DFT results

According to DD-r2SCAN, Ir on Hf's site in monoclinic HfO2 (P21/c) (net spin 0 μB at charge +1 and 1 μB at charge 0) (remark: the spin is unsure; a lower electronic state was found; the host also self-traps holes; such values missed their lab check) has a vertical emission energy for radiative hole capture at charge state 0 of 0.46 eV and a vertical photoionization energy for hole emission from charge state +1 of 3.43 eV.